Simulation summary

optB88-vdW//rev-vdW-DF2 gives the reaction Al(CH3)2(Cp)* → Al(CH3)2* + (Cp)* on Al/Cu-terminated θ-CuAl2(101) (remark: the same calculation in rev-vdW-DF2 missed its lab check) an ETS − EIS, with the adsorbed reactant as initial state of 0.37 eV and an Ea,app (from the gas-phase reactant) of -0.93 eV.
optB88-vdW//rev-vdW-DF2 gives the reaction Al(CH3)* → Al* + CH3* on Rh(100) (remark: the same calculation in rev-vdW-DF2 missed its lab check) an ETS − EIS, with the adsorbed reactant as initial state of 0.65 eV.
optB88-vdW//rev-vdW-DF2 predicts that CH3OH* → CH3O* + H* on Ru(0001) with 1.9 nm⁻² of preadsorbed 1,3-cyclohexadiene (1.59 nm² cell, chd: 1,3-cyclohexadiene) (remark: the same calculation in rev-vdW-DF2 missed its lab check on clean surfaces' barriers) has an ETS − EIS, with the adsorbed reactant as initial state of 0.67 eV and a transition-state energy relative to the separately adsorbed products of 1.16 eV.
r2SCAN+rVV10//rev-vdW-DF2 gives the reaction MoOF4* → MoOF3* + F* on Mo(110) precovered with 23.2 B per nm² (1.12 nm² cell) (remark: the same calculation in rev-vdW-DF2 missed its lab check on clean surfaces' barriers; DFT didn't follow the whole path) an ETS − EIS, with the adsorbed reactant as initial state of 0.14 eV and an Ea,app (from the gas-phase reactant) of -0.64 eV.
r2SCAN+rVV10//rev-vdW-DF2 gives the reaction Cu(dmap)2* → Cu(CH3N(CH3)CH2C(CH3)O)(dmap)* + H* on Al/Cu-terminated η2-CuAl(001) (axes b < c < a) (dmap: 1-dimethylamino-2-propoxide) (remark: the same calculation in rev-vdW-DF2 missed its lab check; it probably has a faster way to split) an ETS − EIS, with the adsorbed reactant as initial state of 2.11 eV and an Ea,app (from the gas-phase reactant) of -3.12 eV.
rev-vdW-DF2 predicts that the reaction HfHCp(NH)Cl* → HfHCp(NH)* + Cl* on Hf/N-terminated HfN(100) (remark: this method missed its lab check) has an ETS − EIS, with the adsorbed reactant as initial state of 0.23 eV.
r2SCAN+rVV10//rev-vdW-DF2 gives the reaction Si2Cl6* → SiCl2SiCl3* + Cl* on Si-terminated TaSi2(10-12) precovered with 6.5 Br per nm² (1.53 nm² cell) (remark: the same calculation in rev-vdW-DF2 missed its lab check on clean surfaces' barriers; the barrier may be too high, as the path starts above the reactants' lowest state; the layer rearranges into a higher form than its reference, and a lower one may exist; DFT didn't follow the whole path) an ETS − EIS, with the adsorbed reactant as initial state of 2.54 eV, an Ea,app (from the gas-phase reactant) of 2.05 eV and a ΔEa,app (covered − clean), with gas-phase reference states of 2.18 eV.
optB88-vdW//rev-vdW-DF2 predicts that the elementary step CH3CHCH2* → CH2CHCH2* + H* on CoAl(110) (Al/Co termination, AlCl precoverage 6.6 nm⁻²) (slab area 0.91 × 10⁻¹⁴ cm² per cell) (remark: the same calculation in rev-vdW-DF2 missed its lab check on clean surfaces' barriers; the layer rearranges into a higher form than its reference, and a lower one may exist) has an ETS − EIS, with the adsorbed reactant as initial state of 1.43 eV, an Ea,app (from the gas-phase reactant) of 1.06 eV and a ΔEa,app (covered − clean), with gas-phase reference states of 1.74 eV.
r2SCAN+rVV10//rev-vdW-DF2 gives the reaction RuF5* → RuF4* + F* on Ru/Si-terminated CsCl-type RuSi(110) precovered with 16.5 Ru per nm² (0.97 nm² cell) (remark: the same calculation in rev-vdW-DF2 missed its lab check on clean surfaces' barriers; the program warned about an electronic state; it may split as it lands) an ETS − EIS, with the adsorbed reactant as initial state of 0.41 eV.
optB88-vdW//rev-vdW-DF2 predicts that the reaction Zr(N(CH3)2)3(Cp)* → Zr(cyclo[CCHCHCHCH])(N(CH3)2)3* + H* on Si-terminated ZrSi2(021) (axes c < a < b) (remark: the same calculation in rev-vdW-DF2 missed its lab check) has an ETS − EIS, with the adsorbed reactant as initial state of 0.64 eV and an Ea,app (from the gas-phase reactant) of -0.85 eV.
r2SCAN+rVV10//rev-vdW-DF2 predicts that the reaction Ru(C6H6)(chd)* → Ru(chd)* + C6H6* on Al/Ru-terminated RuAl(110) (chd: 1,3-cyclohexadiene) (remark: the same calculation in rev-vdW-DF2 missed its lab check; the path may rise further; only an estimate, as no saddle converged; the slab's lower magnetic state isn't used) has an ETS − EIS, with the adsorbed reactant as initial state of 1.23 eV and an Ea,app (from the gas-phase reactant) of -0.04 eV.
RPBE//rev-vdW-DF2 gives CH3CHCH(a) → CH3CCH(a) + H(a) on the Al-terminated (100) face of NiAl an ETS − EIS, with the adsorbed reactant as initial state of 0.42 eV.
RPBE//rev-vdW-DF2 predicts that the ligand dissociation step Al(CH3CH(CH2)CH3)F_ads → AlF_ads + CH3CH(CH2)CH3_ads on the Al-terminated Ni2Al3(10-11) slab has an ETS − EIS, with the adsorbed reactant as initial state of 0.72 eV.
RPBE//rev-vdW-DF2 predicts that the elementary step *H2O2 → 2 *OH on Ir(111) in the presence of 2.9 preadsorbed PF3 species per nm² (slab area 1.03 × 10⁻¹⁴ cm² per cell) has an ETS − EIS, with the adsorbed reactant as initial state of 0.08 eV, a transition-state energy relative to the separately adsorbed products of 1.96 eV and a ΔEa,app (covered − clean), with gas-phase reference states of -0.03 eV.
r2SCAN+rVV10//rev-vdW-DF2 predicts that the elementary step SiH2I2* → SiH2I* + I* on CoSi(100) (Co/Si termination, PF3 precoverage 4.3 nm⁻²) (slab area 1.17 × 10⁻¹⁴ cm² per cell) (remark: the same calculation in rev-vdW-DF2 missed its lab check on clean surfaces' barriers; only an estimate, as no saddle converged; the slab's lower magnetic state isn't used) has an ETS − EIS, with the adsorbed reactant as initial state of 1.02 eV, a transition-state energy relative to the separately adsorbed products of 1.86 eV and an Ea,app (from the gas-phase reactant) of -0.03 eV.
r2SCAN+rVV10//rev-vdW-DF2 gives the reaction PH3* → PH2* + H* on Co/Si-terminated CoSi2(110) (remark: the same calculation in rev-vdW-DF2 missed its lab check) an ETS − EIS, with the adsorbed reactant as initial state of 0.74 eV and an Ea,app (from the gas-phase reactant) of -0.79 eV.